DFT-r2SCAN run on Hf3TaAl2C2 (P3m1) finished: D(EF) with spin-orbit interaction = 0.30 per eV per atom, E_coh (SOC) = 6.73 eV per atom
DFT-r2SCAN run on IrRh3La2P4 (No. 115) finished: D(EF) with spin-orbit interaction = 0.48 per eV per atom, E_coh (SOC) = 5.54 eV per atom
DFT-r2SCAN run on Pt2W3N (No. 213) finished: D(EF) with spin-orbit interaction = 0.26 per eV per atom, E_coh (SOC) = 6.57 eV per atom
DFT-r2SCAN run on Sn3In3Au4 (No. 156) finished: D(EF) with spin-orbit interaction = 0.33 per eV per atom
DFT-r2SCAN run on Ni5Hf3 (No. 63) finished: D(EF) with spin-orbit interaction = 0.63 per eV per atom, E_coh (SOC) = 5.58 eV per atom
DFT-r2SCAN run on Zn4Au3MgSr2 (No. 115) finished: D(EF) with spin-orbit interaction = 0.50 per eV per atom
DFT-r2SCAN run on Ti6AgBi (Amm2) finished: D(EF) with spin-orbit interaction = 0.72 per eV per atom
DFT-r2SCAN run on ScRhPo (F-43m) finished: D(EF) with spin-orbit interaction = 0.02 per eV per atom
DFT-r2SCAN run on Sn3Pd12Nb (No. 123) finished: D(EF) with spin-orbit interaction = 0.19 per eV per atom
DFT-r2SCAN run on SnIn5Mg4 (No. 123) finished: D(EF) with spin-orbit interaction = 0.43 per eV per atom
DFT-r2SCAN run on Pd9SrSb2 (No. 141) finished: D(EF) with spin-orbit interaction = 0.42 per eV per atom
r2SCAN+rVV10 run on Ag2CaSrSb2 (No. 164) finished: D(EF) with spin-orbit interaction = 0.014 per eV per atom
r2SCAN+rVV10 run on Bi2Cu2ScO4Te2 (I4/mmm) finished: D(EF) with spin-orbit interaction = 0.15 per eV per atom
DFT-r2SCAN run on SrTi2Bi2O (P4/mmm) finished: D(EF) with spin-orbit interaction = 0.18 per eV per atom
r2SCAN+rVV10 run on Tl2U3S8 (C2/m) finished: D(EF) with spin-orbit interaction = 0.14 per eV per atom
DFT-r2SCAN run on Al2Cu4HfSr (No. 187) finished: D(EF) with spin-orbit interaction = 0.37 per eV per atom
r2SCAN+rVV10 run on SnY5Se4 (No. 87) finished: D(EF) with spin-orbit interaction = 0.39 per eV per atom
r2SCAN+rVV10 run on Bi2Cd (No. 139) finished: D(EF) with spin-orbit interaction = 0.51 per eV per atom
DFT-r2SCAN run on Pt4HfLa2Ge3 (No. 115) finished: D(EF) with spin-orbit interaction = 0.65 per eV per atom
DFT-r2SCAN run on MnPdPtIn (I-4m2) finished: D(EF) with spin-orbit interaction = 0.36 per eV per atom
DFT-r2SCAN run on Bi6Ba8O21 (No. 2) finished: D(EF) with spin-orbit interaction = 0.11 per eV per atom
DFT-r2SCAN run on Ti3TaC (C2/m) finished: D(EF) with spin-orbit interaction = 1.01 per eV per atom, E_coh (SOC) = 6.17 eV per atom
DFT-r2SCAN run on Au2MnHf6 (No. 26) finished: D(EF) with spin-orbit interaction = 0.83 per eV per atom
DFT-r2SCAN run on Hf3Mn2Co (Pmmm) finished: D(EF) with spin-orbit interaction = 0.61 per eV per atom, E_coh (SOC) = 5.01 eV per atom
DFT-r2SCAN run on Bi2PuO4Cl (P4/mmm) finished: D(EF) with spin-orbit interaction = 0.21 per eV per atom
DFT-r2SCAN run on Au4Pd (No. 12) finished: D(EF) with spin-orbit interaction = 0.29 per eV per atom
DFT-r2SCAN run on TiAmLiO4 (No. 129) finished: D(EF) with spin-orbit interaction = 0.22 per eV per atom
r2SCAN+rVV10 run on Au2Ca6NS (No. 14) finished: D(EF) with spin-orbit interaction = 0.70 per eV per atom
DFT-r2SCAN run on TiHf3 (No. 25) finished: D(EF) with spin-orbit interaction = 0.71 per eV per atom, E_coh (SOC) = 5.64 eV per atom
DFT-r2SCAN run on RhYSb (No. 189) finished: D(EF) with spin-orbit interaction = 0.54 per eV per atom
DFT-r2SCAN run on Ta2Co3 (Fdd2) finished: D(EF) with spin-orbit interaction = 0.90 per eV per atom, E_coh (SOC) = 5.84 eV per atom
r2SCAN+rVV10 run on TaCo2Te6 (No. 12) finished: D(EF) with spin-orbit interaction = 0.20 per eV per atom